DFT results

amorphous In-Ga-Zn oxide (In:Ga:Zn = 2:1:1), O atom (bonded to 3 In and 1 Zn; 3.82 Å from the defect) at an O vacancy (charge +2; the missing O was bonded to 1 In and 2 Ga; nearest metals In at 2.0 Å, Ga at 2.6 Å, Ga at 2.7 Å, Zn at 3.1 Å and Zn at 3.3 Å) by HSE06 on r²SCAN geometries (remark: such values missed their lab check; a learned potential made the glass; the sign means little, as η is near 1) => C_Q (e²qQ/h) of ¹⁷O 2.67 MHz
amorphous InGaZnO4 (cooled at 270 K/ps), O atom (bonded to 1 In, 2 Ga and 1 Zn at 1.82 to 2.21 Å), defect-free, quenched sample 7 by HSE06 on r²SCAN geometries (remark: such values missed their lab check; a learned potential made the glass) => C_Q (e²qQ/h) of ¹⁷O 3.66 MHz
a-In–Ga–Zn–O with cation ratio In:Ga:Zn = 1:4:1, O atom (bonded to 1 In and 2 Ga at 1.79 to 2.18 Å), sample 2, generated by quenching, no defect introduced by r²SCAN with semicore states (remark: such values missed their lab check; a learned potential made the glass) => C_Q (e²qQ/h) of ¹⁷O 5.01 MHz
amorphous In-Ga-Zn oxide (In:Ga:Zn = 2:1:2), O atom (bonded to 4 In and 1 Zn; 3.65 Å from the defect) at an O vacancy (charge +2; the missing O was bonded to 2 Ga and 1 Zn; nearest metals Zn at 2.1 Å, Ga at 2.3 Å, Ga at 2.8 Å, Zn at 3.1 Å and In at 3.1 Å) by r2SCAN (remark: such values missed their lab check; a learned potential made the glass) => C_Q (e²qQ/h) of ¹⁷O -2.14 MHz, electric-field-gradient (EFG) asymmetry η 0.69
a-In–Ga–Zn–O with cation ratio In:Ga:Zn = 2:3:1, O atom (bonded to 2 In and 1 Ga at 1.86 to 2.20 Å), sample 1, generated by quenching, no defect introduced by r2SCAN (remark: such values missed their lab check; a learned potential made the glass; the sign means little, as η is near 1) => C_Q (e²qQ/h) of ¹⁷O 4.36 MHz, electric-field-gradient (EFG) asymmetry η 0.99
a-In–Ga–Zn–O with cation ratio In:Ga:Zn = 1:1:2, O atom (bonded to 1 Ga and 2 Zn at 1.80 to 1.94 Å), sample 1, generated by quenching, no defect introduced by LAK on r²SCAN geometries (remark: such values missed their lab check; a learned potential made the glass) => C_Q (e²qQ/h) of ¹⁷O 4.15 MHz
a-In–Ga–Zn–O with cation ratio In:Ga:Zn = 3:1:2, O atom (bonded to 3 In and 1 Zn at 1.98 to 2.17 Å), sample 6, generated by quenching, no defect introduced by HSE06 on r²SCAN geometries (remark: such values missed their lab check; a learned potential made the glass) => C_Q (e²qQ/h) of ¹⁷O 1.17 MHz
am-Ga2O3, O atom (bonded to 4 Ga; 3.38 Å from the defect) at interstitial H (charge -1; as a hydroxyl; nearest metals Ga at 2.4 Å, Ga at 2.6 Å, Ga at 2.7 Å, Ga at 2.8 Å and Ga at 2.9 Å) by LAK on r²SCAN geometries (remark: such values missed their lab check; a learned potential made the glass; metals trap two of the electrons, and in HSE06 such forms are almost never as stable as charge +1; includes a lasting rearrangement of the glass; the sign means little, as η is near 1) => C_Q (e²qQ/h) of ¹⁷O -1.05 MHz